First-principles data

Formula	Symmetry	Case	Method	Remark	Result
Sr3Ca4La	Im-3m	-	PBE	-	cell volume per atom 43.5 Å3/atom
MgC2 (001)	I4/mmm	film thickness 14.1 Å	PBE	-	theoretical lowest direct bandgap 2.468 eV
hexagonal-diamond Ge (0001)	-	16.5 Å slab, dangling bonds saturated with H	PBEsol	-	surface formation energy with respect to the bulk and H2 molecules 0.314 J/m2
CuAl3	P-3m1	neutral missing Cu atom, 36-atom simulation cell	optB88-vdW	-	D(E) averaged from about 0.4 eV below to about 0.4 eV above E_F 0.350 states/eV per atom
ordered GaTe0.75Se0.25	P3m1	-	vdW-DF	-	theoretical largest E_g near the Fermi energy 0.518 eV; theoretical energy separation between the highest filled and lowest empty states 0.518 eV
Al2CS	P3m1	-	LDA	doubtful	direction-averaged hole mass m_h (harmonic mean) 0.528 m₀
Ag (001)	-	film thickness 8.3 Å	PBE	-	⟨d_NN⟩ 2.903 Å; film thickness (nucleus to nucleus) 6.131 Å; minimum distance between any two atoms 2.903 Å
Ni3S4	I4_1/amd	Cu on the Ni site (4-fold site), substitution level 1/12	SevenNet-0 (machine-learned potential)	-	substitution energy 0.69 eV